Calculated properties

Task: estimate the r²SCAN+rVV10 result for substitutional vanadium on the Sn site in stannite Cu2HgSnSe4 (space group #121) (substitution level 1/5).
Answer: substitutional energy -0.6 eV

Q: What does DFT (r2SCAN) give for a neutral vacancy on the S sublattice (V_S) (next to 3 Ga) in In3Ga5Se6S2 (space group #6) (32 atoms per supercell, pure elements as reference) (remark: doubtful: it includes the strain energy of another functional's geometry)?
A: The ΔEf is 3.1 eV.

Q: What does r²SCAN+rVV10 give for MoRu2Ni (space group #123)?
A: The density of electronic states g(E) within roughly 0.4 eV on either side of the Fermi level is 0.752 states/eV per atom.

Q: What does DFT-PBEsol give for a neutral vacancy on the Ir sublattice (V_Ir) in FeIrO4 (space group #109) (24 atoms per supercell, pure elements as reference)?
A: The ΔEf is 4.3 eV.

Task: estimate the hybrid DFT (HSE06) result for substitutional Pb on the In site (Pb_In) in Zr2InSn (space group #123) (substitution level 1/8) (remark: doubtful: it includes the strain energy of another functional's geometry).
Answer: substitutional energy 0.5 eV

Task: estimate the DFT (LDA) result for a (1 0 0)-oriented surface of RbLiSe (space group #129) (11.4 Å thick film).
Answer: ionization potential 4.2 eV

Task: estimate the optPBE-vdW result for a neutral Hf vacancy in HfFeIn5 (space group Pmmm) (28-atom cell).
Answer: density of electronic states g(E) within roughly 0.4 eV on either side of the Fermi level 0.533 states/eV per atom, cell spin magnetic moment 0.000 μ_B and largest local spin magnetic moment μ_spin 1.888 μ_B

Q: What does HSEsol give for substitutional W on the Ti site (W_Ti) in L12 TiRh3 (substitution level 1/8)?
A: The density of electronic states g(E) within roughly 0.4 eV on either side of the Fermi level is 0.477 states/eV per atom.

Task: estimate the r²SCAN+SOC result for substitutional Cu on the Mg site (Cu_Mg) in MgRh3B (space group #5) (substitution level 1/6) (remark: doubtful: it includes the strain energy of another functional's geometry).
Answer: substitutional energy 1.4 eV

Q: What does mTASK give for BiTeSe4 (space group #10)?
A: The density of electronic states g(E) within roughly 0.2 eV on either side of the Fermi level is 0.519 states/eV per atom.

Task: estimate the PET-OMAD-S+D3(BJ) (machine-learned potential) result for a neutral vacancy on the Ga sublattice (V_Ga) (next to 2 As and 2 P) in Ga3Al4P2As5 (space group #119) (28 atoms per supercell, pure elements as reference).
Answer: ΔEf 3.9 eV

Task: estimate the hybrid DFT (HSE06) result for a (0 0 1)-oriented surface of TiV5W6 (space group #71) (13.0 Å thick film).
Answer: density of electronic states g(E) within roughly 0.2 eV on either side of the Fermi level 0.793 states/eV per atom